Calculated properties

1. W3Mo3Al2 (space group Pmm2), In substituting for Al (site 1 of 2), 1 in 8: rev-vdW-DF2 D(E) averaged from about 0.4 eV below to about 0.4 eV above E_F 0.427 states/eV per atom
2. HfCu₂Al (space group P6₃/mmc, no. 194), Sn-on-Al substitution, site fraction 1/8: vdW-DF3-opt1 D(E) averaged from about 0.4 eV below to about 0.4 eV above E_F 0.353 states/eV per atom
3. V₄AgTe₈ (space group I4̄m2, no. 119), I-on-Te substitution (4-fold site), site fraction 1/16: r2SCAN D(E) averaged from about 0.4 eV below to about 0.4 eV above E_F 0.484 states/eV per atom, degree of spin polarisation around E_F 48.05 %, total spin magnetic moment of the cell 13.05 μ_B, largest atomic spin magnetic moment 1.993 μ_B
4. CoPt₃Ni₄ (space group P4/mmm, no. 123), Fe-on-Pt substitution (site 1 of 2), Fe doping level: 8.33%: r2SCAN D(E) averaged from about 0.4 eV below to about 0.4 eV above E_F 0.977 states/eV per atom, degree of spin polarisation around E_F -60.79 %, total spin magnetic moment of the cell 26.92 μ_B, largest atomic spin magnetic moment 3.295 μ_B
5. MgLa₂Ni₄Ge₃ (space group P4̄m2, no. 115), neutral Ge vacancy (4-fold site), 30 atoms/cell: BEEF-vdW D(E) averaged from about 0.4 eV below to about 0.4 eV above E_F 0.770 states/eV per atom
6. Hf3S5Te (space group P3m1), As substituting for S (site 3 of 5), 1 in 20: rVV10 D(E) averaged from about 0.4 eV below to about 0.4 eV above E_F 0.208 states/eV per atom
7. LaInO (space group P4/nmm): r2SCAN D(E) averaged from about 0.4 eV below to about 0.4 eV above E_F 0.419 states/eV per atom
8. Sr8PtBi5 (space group I-4): r2SCAN+D3(BJ) D(E) averaged from about 0.4 eV below to about 0.4 eV above E_F 0.539 states/eV per atom
9. Co2AlSi (space group Fm-3m), neutral Si-on-Co antisite, 32-atom cell: HISS D(E) averaged from about 0.4 eV below to about 0.4 eV above E_F 0.147 states/eV per atom, degree of spin polarisation around E_F 8.40 %, total spin magnetic moment of the cell 13.55 μ_B, largest atomic spin magnetic moment 1.236 μ_B
10. Ca₂PtAl₃ (space group P6₃/mmc, no. 194), neutral B at an interstitial site, 36 atoms/cell: HSE06 D(E) averaged from about 0.4 eV below to about 0.4 eV above E_F 0.256 states/eV per atom
11. Hf₂Ti₃CN₄ (space group I4mm, no. 107), P-on-N substitution (site 2 of 4), site fraction 1/20: PBEsol D(E) averaged from about 0.4 eV below to about 0.4 eV above E_F 0.367 states/eV per atom
12. Mg₃Ir₂PtIn₃ (space group P6̄2m, no. 189), neutral Mg vacancy, 27 atoms/cell: OFR2 D(E) averaged from about 0.4 eV below to about 0.4 eV above E_F 0.454 states/eV per atom
13. Sr₂VNbO₆ (space group C2/m, no. 12), La-on-Sr substitution, site fraction 1/6: HSE06 D(E) averaged from about 0.4 eV below to about 0.4 eV above E_F 0.122 states/eV per atom, degree of spin polarisation around E_F 16.35 %, total spin magnetic moment of the cell 6.768 μ_B, largest atomic spin magnetic moment 1.621 μ_B
14. double perovskite Ba₂FeWO₆ (space group Fm3̄m, no. 225), Ni-on-Fe substitution, site fraction 1/4: r2SCAN D(E) averaged from about 0.4 eV below to about 0.4 eV above E_F 0.201 states/eV per atom, degree of spin polarisation around E_F -99.87 %, total spin magnetic moment of the cell 14 μ_B, largest atomic spin magnetic moment 3.804 μ_B
15. Y₃CuO(100) surface (space group Cmcm, no. 63), film thickness 5.3 Å: PBEsol D(E) averaged from about 0.4 eV below to about 0.4 eV above E_F 1.054 states/eV per atom
16. Y₇LuAsP₃Te₄ (space group C2, no. 5), pair arrangement: intermediate: r2SCAN+SOC D(E) averaged from about 0.4 eV below to about 0.4 eV above E_F 0.345 states/eV per atom